amorphous HfO2 with 6.7 OH per nm², reaction MoOCl4 → MoOCl4* (in which the surface's O-H bond parts), 1.19 nm² cell; r2SCAN+rVV10 (remark: not checked against measurements; one patch of a glass that a learned potential made; other bonds change too); reaction energy (from the separated reactants to the adsorbed products) -2.23 eV
clean ruthenium (0001) surface, reaction Hf(NMe2)4 → C8H23HfN4* + H* (by C-H scission; Hf(NMe2)4 = tetrakis(dimethylamido)hafnium) at a full inhibitor layer of 1,3-diisopropylimidazol-2-ylidene (bound by IiPr → C9H15N2* + ½ H2; 1.9 per nm²), 1.57 nm² cell; rev-vdW-DF2//r2SCAN+rVV10 (remark: not checked against measurements; a product has no bond to the surface, and might desorb); reaction energy (from the separated reactants to the adsorbed products) 0.14 eV
methylated amorphous SiO2 (a model of SiOCH), with 2.8 Si-CH3 and 1.4 OH per nm², reaction AlH3(NMe3) → AlH3* + NMe3 (AlH3(NMe3) = trihydrido(trimethylamine)aluminium) at a full inhibitor layer of (dimethylamino)trimethylsilane (bound by SiMe3(NMe2) + H* → SiC3H9* + C2H7N; 0.7 per nm²), 1.45 nm² cell; optB88-vdW//r2SCAN+rVV10 (remark: not checked against measurements; one patch of a glass that a learned potential made; the slab may have a lower form); reaction energy (from the separated reactants to the adsorbed products) 0.02 eV; reaction energy (from the separated reactants to the separated products) 0.53 eV
bare Cu(111), reaction Ru(C6H6)(chd) → Ru(chd)* + C6H6* (Ru(C6H6)(chd) = (benzene)(1,3-cyclohexadiene)ruthenium), 0.88 nm² cell; rev-vdW-DF2//r2SCAN+rVV10 (remark: not checked against measurements); reaction energy (from the separated reactants to the adsorbed products) -0.42 eV
H-terminated Si(110) (one H per top-layer Si atom), reaction Ru(tmm)(CO)3 → Ru(tmm)(CO)2* + CO (Ru(tmm)(CO)3 = tricarbonyl(trimethylenemethane)ruthenium), 1.25 nm² cell; HSE06-D3(BJ)//r2SCAN+rVV10 (remark: not checked against measurements); reaction energy (from the separated reactants to the adsorbed products) 0.37 eV; reaction energy (from the separated reactants to the separated products) 0.54 eV; desorption energy of the gaseous product 0.17 eV
bare W(110), reaction C8H17S* + H2O → OctSH + OH* at a full inhibitor layer of 1-octanethiol (bound by OctSH → C8H17S* + ½ H2; 6.1 per nm²), 1.48 nm² cell; r2SCAN+rVV10 (remark: this method missed its lab check on layers' densities and losses); reaction energy (from the separated reactants to the adsorbed products) 0.93 eV; reaction energy (from the separated reactants to the separated products) 2.23 eV; reaction energy (from the separated reactants to the separated products, with the surface annealed) 2.09 eV; desorption energy of the gaseous product 1.30 eV
native oxide of molybdenum, modeled as amorphous MoO3 with 4.1 OH per nm², reaction O-H* + Ru(EtCp)2 → O-Ru(EtCp)* + EtCpH (Ru(EtCp)2 = bis(ethylcyclopentadienyl)ruthenium) at a full inhibitor layer of aniline (bound by aniline + OH* → C6H6N* + H2O; 2.7 per nm²), 1.46 nm² cell; r2SCAN+rVV10 (remark: not checked against measurements; a surface atom is drawn up, over an unknown barrier; one patch of a glass that a learned potential made); reaction energy (from the separated reactants to the adsorbed products) 0.80 eV; reaction energy (from the separated reactants to the separated products) 1.73 eV
Si3N4 (amorphous, 4.3 F and 4.3 NH per nm² of surface), reaction RuCp2 → Ru(C5H5)* + C5H5* (opening one of the surface's Si-N bonds; RuCp2 = bis(cyclopentadienyl)ruthenium), 1.16 nm² cell; r2SCAN+rVV10 (remark: not checked against measurements; its edge-sharing tetrahedra may be unusually reactive; one patch of a glass that a learned potential made; the slab has a lower form); reaction energy (from the separated reactants to the adsorbed products) 2.05 eV